Calculated properties

body-centered tetragonal OZn, under biaxial strain of +2% in the (001) plane; r2SCAN; mean electron mass: 0.20 m_e; vs measured: unstrained OZn (wurtzite, P63mc): electron mass 0.27 m_e
Al4GaSb5 in Cm, biaxially strained by +2.4% in the (100) plane, cell otherwise fixed; PBE; mean electron mass: 0.04 m_e
HfO6Sr2Zr in Amm2, pressurized to 4 GPa; AM05; mean electron mass: 0.53 m_e
AlB5N6 in P-62m; rev-vdW-DF2 (remark: doubtful); mean electron mass: 1.00 m_e